First-principles data

crystal  symmetry  system  method  remark  result
Sn3GeO8  P2/m  -  PBE  -  lattice parameter along the a axis 4.732 angstrom; b-axis length 3.173 angstrom; cell parameter along the c axis 9.499 angstrom; crystallographic density Dx 6.483 g/cm^3; average nearest-neighbor distance ⟨dNN⟩ 2.012 angstrom; conventional unit-cell parameter β 90.65 °
GeSiO4  P21  +0.5% uniaxial strain along [100]  r2SCAN  -  lattice parameter along the a axis 4.975 angstrom; b-axis length 8.375 angstrom; cell parameter along the c axis 5.097 angstrom; crystallographic density Dx 2.948 g/cm^3; average nearest-neighbor distance ⟨dNN⟩ 1.632 angstrom; minimum first-shell coordination distance d_min of Ge 1.720 angstrom
Ge₂PBr  -  two-dimensional (2D) nanosheet, uniaxial strain of -1.2% parallel to the shortest primitive vector  HSE06@PBE  -  electron affinity (EA) 4.1 eV
γ′-Cu₃Al  -  -2% (001) biaxial strain  EAM (force field)  doubtful: it relaxed to a cell whose proportions differ from the given one's by over 8%  strain energy 8.707 meV per atom; average in-plane stress (σxx + σyy)/2 (tensile > 0) -5.961 GPa
orthorhombic ZrTi₃O₈  Cmmm  -0.8% (010) biaxial strain  PET-OMat-S (machine-learned potential)  -  strain energy 2.580 meV per atom; average in-plane stress (σxx + σyy)/2 (tensile > 0) -4.706 GPa
GaAl2P2As  P3m1  -  PBEsol  -  hole eff. mass (directional harmonic avg.) 0.259 m_e
Cd4SSe2Te  Pmm2  +2% uniaxial strain along [010]  WC  -  calculated Eg 0.4 eV
monoclinic W₂Ta₂Se₇Te  Pm  -  PBE+D3(BJ)  -  V/N 21 A^3/atom